First-principles data

compound, case, theory, remark, zero-point correction to the activation energy of permeation (from triplet O2 gas) [eV]
additional O atom in a-W₃₉Si₂₃N₃₈, average over simulation cells, r2SCAN meta-GGA, "not checked against measurements; a cell of the glass isn't fully settled; the settled glass's own saddles weren't calculated, which makes the barrier unsure; a lower path may have been missed; a learned potential made the glass", 0.02